First-principles data

| Formula | System | Theory | Remark | Binding energy (positive if bound) relative to a free H atom and a free NH2 radical (charge 0 before and after) [eV] | Binding energy (positive if bound) relative to a free H atom and a free NH2 radical (Fermi level at the VBM of Si) [eV] | Binding energy (positive if bound) relative to a free H atom and a free NH2 radical (Fermi level at mid-gap of Si) [eV] | Binding energy (positive if bound) relative to a free H atom and a free NH2 radical (Fermi level at the CBM of Si) [eV] |
|---|---|---|---|---|---|---|---|
| a regular Si-Si bond with added H and NH2 near the interface of SiO2 on Si(001) (model 2) | 1.9 Å into the Si from interface 1 | HISS | one site in one model; a lower structure may be missing; not checked against measurements | 4.73 | 4.73 | 4.73 | 4.73 |